a mean-field microkinetic model on RPBE//rev-vdW-DF2 (worse than guessing on published processes) predicts that thermal ALD of Rh on Rh(111) from [RhCl(PF3)2]2, then SiH4 (doses: 10 Pa for 2 s then 100 Pa for 10 s, with 5 s purges) (remark: this model missed its lab check; some by-products' volatility is assumed; unlimited, CVD-like growth from an endless supply of gas, with solid Rh2Si favoured) has a net areal density of Rh atoms added per cycle at 200 °C of 34 atoms/nm².